First-principles data

formula & case & theory & remark & ZPE-uncorrected reaction energy (electronic energies only) [eV] & reaction Gibbs energy at 200 °C with all gaseous species at partial pressures of 1 bar [eV] & reaction Gibbs energy at 300 °C with all gaseous species at partial pressures of 1 bar [eV] & reaction Gibbs energy at 400 °C with all gaseous species at partial pressures of 1 bar [eV] \\
\hline
reaction Mo((CH3)3CN)2(N(CH3)2)2(g) + Si2H6(g) → MoSi2(s) + (CH3)3CNH2(g) + CH3C(CH2)CH3(g) + 2 CH3NCH2(g) + 7/2 H2(g) + 1/2 N2(g) & - & optB88-vdW//rev-vdW-DF2 & this method missed its lab check, putting depositions too far uphill & 1.11 & -3.11 & -3.89 & -4.67 \\
the reaction Ni(iPr-amd)2(g) + 1/2 [Al(N(CH3)2)3]2(g) → NiAl(s) + 2 CH3CH(CH3)NC(CH3)NC(CH3)CH3(g) + 3/2 HN(CH3)2(g) + 3/2 CH3NCH2(g) + H2(g) & iPr-amd: N,N'-diisopropylacetamidinate & rev-vdW-DF2 & this method missed its lab check, putting depositions too far uphill & 2.95 & -1.29 & -2.07 & -2.84 \\
reaction 5 Ni2Al3(s) + Ni(iPr-amd)2(g) → 11 NiAl(s) + 4 AlN(s) + 15/2 C(s) + 17/2 CH4(g) & iPr-amd: N,N'-diisopropylacetamidinate & RPBE//rev-vdW-DF2 & this method missed its lab check, putting depositions too far uphill & -14.46 & -19.77 & -20.70 & -21.61 \\
reaction 21/5 CuAl(s) + [CuI]3(g) → 4/5 Cu9Al4(s) + AlI3(s) & - & r²SCAN+rVV10//rev-vdW-DF2 & this method missed its lab check, putting depositions too far uphill & -4.36 & -3.38 & -3.19 & -3.01 \\
reaction Pt(CH3)2(cod)(g) + 29 H2O2(g) → Pt(s) + 10 CO2(g) + 38 H2O(g) & cod: 1,5-cyclooctadiene & RPBE//rev-vdW-DF2 & this method missed its lab check, putting depositions too far uphill & -92.32 & -104.72 & -107.17 & -109.55 \\
WO$_{2}$Cl$_{2}$(g) + 2 NH$_{3}$(g) → W(s) + N$_{2}$(g) + 2 HCl(g) + 2 H$_{2}$O(g) & - & r²SCAN+rVV10//rev-vdW-DF2 & this method missed its lab check, putting depositions too far uphill & 2.54 & 1.06 & 0.81 & 0.55 \\
reaction Ir(EtCp)(chd)(g) + 3/4 O2(g) → Ir(s) + cyclo[C(CHCH3)CHCHCHCH](g) + C6H6(g) + 3/2 H2O(g) & chd: 1,3-cyclohexadiene & RPBE//rev-vdW-DF2 & this method missed its lab check, putting depositions too far uphill & -3.38 & -4.89 & -5.18 & -5.47 \\
reaction Ni(acac)2(g) + 6 (CH3)2NNH2(g) → Ni(s) + 3 C2H2(g) + 12 HCN(g) + 4 CO(g) + 22 H2(g) & acac: acetylacetonate & r²SCAN+rVV10//rev-vdW-DF2 & this method missed its lab check, putting depositions too far uphill & 35.12 & 6.27 & 1.51 & -3.31 \\
reaction Sc(Me-amd)3(g) + 3 SiH2I2(g) → ScSi(s) + 2 SiHI3(g) + 4 C2H2(g) + 4 HCN(g) + 19/2 H2(g) + N2(g) & Me-amd: N,N'-dimethylacetamidinate & rev-vdW-DF2 & this method missed its lab check, putting depositions too far uphill & 20.63 & 7.47 & 5.22 & 2.95 \\
reaction 1/2 [Cu(iPr-amd)]2(g) + 1/2 AlCl3(g) → Cu(s) + 1/2 AlCl(g) + CH3CH(CH3)NC(CH3)NC(CH3)CH3(g) + HCl(g) & iPr-amd: N,N'-diisopropylacetamidinate & r²SCAN+rVV10//rev-vdW-DF2 & this method missed its lab check, putting depositions too far uphill & 2.46 & 1.05 & 0.79 & 0.53 \\
reaction 2 Ni(CH2CHCH2)Cp(g) + 7 Al(CH3)3(g) + 17/2 H2(g) → Ni2Al3(s) + 2 Al(CH2CHCH2)(CH3)2(g) + 2 AlCp(g) + 17 CH4(g) & - & RPBE//rev-vdW-DF2 & this method missed its lab check, putting depositions too far uphill & -14.46 & -13.56 & -13.66 & -13.71 \\
reaction Mo((CH3)3CN)2(N(CH3)2)2(g) + 2 NH3(g) → MoN(s) + 2 CH3C(CH2)CH3(g) + 4 HCN(g) + 8 H2(g) + 1/2 N2(g) & - & RPBE//rev-vdW-DF2 & this method missed its lab check, putting depositions too far uphill & 8.34 & -1.26 & -2.83 & -4.41 \\
reaction Rh(MeCp)(chd)(g) + 12 HCOOH(g) → Rh(s) + C6H6(g) + 18 CO(g) + 21/2 H2(g) + 6 H2O(g) & chd: 1,3-cyclohexadiene & rev-vdW-DF2 & this method missed its lab check, putting depositions too far uphill & 19.20 & 0.84 & -2.33 & -5.51 \\
reaction Ni(iPr-amd)2(g) + SiH2Cl2(g) → NiSi(s) + 2 CH3CH(CH3)NCHCH3(g) + 2 CH3CN(g) + C2H2(g) + 2 H2(g) + 2 HCl(g) & iPr-amd: N,N'-diisopropylacetamidinate & optB88-vdW//rev-vdW-DF2 & this method missed its lab check, putting depositions too far uphill & 5.92 & -0.13 & -1.20 & -2.28 \\
the reaction ZrBr4(g) + 7 Al(CH3)3(g) → ZrAl3(s) + 4 Al(CH3)2Br(g) + 13 CH3(g) & - & rev-vdW-DF2 & this method missed its lab check, putting depositions too far uphill & 22.09 & 15.34 & 14.15 & 12.98 \\
reaction Ru(CH2CHCHCH2)(PhEt)(g) + 4 CH3CH(CH3)OH(g) → Ru(s) + 4 CH3C(CH3)O(g) + 6 C2H4(g) & PhEt: ethylbenzene & RPBE//rev-vdW-DF2 & this method missed its lab check, putting depositions too far uphill & 2.29 & -2.66 & -3.56 & -4.46 \\
the reaction Ti(C6H6)2(g) + 9 AlH(CH3)2(g) → Al3Ti(s) + 6 Al(CH3)3(g) + 2 C6H6(g) + 9/2 H2(g) & - & r²SCAN+rVV10//rev-vdW-DF2 & this method missed its lab check, putting depositions too far uphill & -6.08 & -6.41 & -6.52 & -6.63 \\